orthorhombic IrCoCu2Al4 [Cmm2], +2.25% strain applied along the [010] axis | GGA-PBE | maximum distance from Co to its first-shell neighbors: 3.099 Å | mean lateral strain ε_lat: -0.474 %
Ti2Ta2NbCo5 [P4/mmm], +3% biaxial strain in the (110) plane, other dimensions held | GGA-PBEsol (remark: doubtful) | maximum distance from Co to its first-shell neighbors: 3.139 Å
orthorhombic FeCoB2 [Pmn2_1], (010) biaxial strain, ε = -0.75% | GGA-PBEsol | maximum distance from Co to its first-shell neighbors: 2.110 Å | ε⊥ (normal to the (010) plane): 0.938 %
FeCo2NiB4 [Pm], -1% uniaxial strain along [010] | GGA-PBEsol | maximum distance from Co to its first-shell neighbors: 2.137 Å | mean lateral strain ε_lat: 0.355 %
orthorhombic FeCoB [Fmmm] | GGA-PBEsol | maximum distance from Co to its first-shell neighbors: 2.656 Å
orthorhombic CoNbO4 [Cmmm], under 15 GPa pressure | GGA-PBEsol | maximum distance from Co to its first-shell neighbors: 1.868 Å | relative volume variation: -5.162 %
orthorhombic Co4NiSi10 [Immm] | r²SCAN | maximum distance from Co to its first-shell neighbors: 2.317 Å
orthorhombic CoNiCuAl3 [Cmcm], under 9 GPa pressure | r²SCAN | maximum distance from Co to its first-shell neighbors: 2.892 Å | relative volume variation: -4.933 %
monoclinic CoPd2NiGe4 [Pm], under 3 GPa pressure | LDA | maximum distance from Co to its first-shell neighbors: 2.887 Å | relative volume variation: -1.735 %
Co2Ir2NiCu3 [P1], +1.6% biaxial strain in the (001) plane | GGA-PBE | maximum distance from Co to its first-shell neighbors: 2.770 Å | ε⊥ (normal to the (001) plane): -1.087 %
CoNiCu2 [Pmm2] | GGA-PBE | maximum distance from Co to its first-shell neighbors: 2.563 Å
orthorhombic FeCo3PtNi3 [Pmm2], +2.4% strain applied along the [010] axis | GGA-PBEsol | maximum distance from Co to its first-shell neighbors: 2.617 Å | mean lateral strain ε_lat: -0.551 %
orthorhombic Co3NiB2 [Fmm2], -0.75% strain applied along the [010] axis | GGA-PBE | maximum distance from Co to its first-shell neighbors: 2.690 Å | mean lateral strain ε_lat: 0.269 %
orthorhombic CoFePt2Ni4 [Pmmm], (001) biaxial strain, ε = +1.6% | LDA | maximum distance from Co to its first-shell neighbors: 2.575 Å | ε⊥ (normal to the (001) plane): -1.871 %
Fe6Co5Ni [Pmmm] | GGA-PBE | maximum distance from Co to its first-shell neighbors: 2.470 Å
CoFe [Pmm2], -1% biaxial strain in the (001) plane | GGA-PBEsol | maximum distance from Co to its first-shell neighbors: 2.439 Å | ε⊥ (normal to the (001) plane): 0.713 %
Co3NiCu2 [Cm], +1% uniaxial strain along [010] | GGA-PBE | maximum distance from Co to its first-shell neighbors: 2.589 Å | mean lateral strain ε_lat: -0.309 %
monoclinic CoNiAl [Cm], (001) biaxial strain, ε = -2% | GGA-PBE | maximum distance from Co to its first-shell neighbors: 3.186 Å | ε⊥ (normal to the (001) plane): 2.315 %
orthorhombic CoAg3 [Pmm2], -1.5% strain applied along the [100] axis | GGA-PBEsol | maximum distance from Co to its first-shell neighbors: 2.811 Å | mean lateral strain ε_lat: 0.493 %
monoclinic Fe2Co3PtNi6 [Pm], (010) biaxial strain, ε = +2% | GGA-PBEsol | maximum distance from Co to its first-shell neighbors: 2.682 Å | ε⊥ (normal to the (010) plane): -2.526 %
Fe5CoNi2B8 [Pm], -1% uniaxial strain along [100] | GGA-PBEsol | maximum distance from Co to its first-shell neighbors: 2.121 Å | mean lateral strain ε_lat: 0.364 %
orthorhombic Co3PdB2 [Fmm2], -1.5% strain applied along the [001] axis | GGA-PBEsol | maximum distance from Co to its first-shell neighbors: 2.787 Å | mean lateral strain ε_lat: 0.586 %
orthorhombic Co2NiPt2CuAl6 [Pmm2] | GGA-PBEsol | maximum distance from Co to its first-shell neighbors: 2.556 Å
monoclinic CoPdSi2 [P2_1], -1.2% strain applied along the [100] axis | GGA-PBEsol | maximum distance from Co to its first-shell neighbors: 2.874 Å | mean lateral strain ε_lat: 0.470 %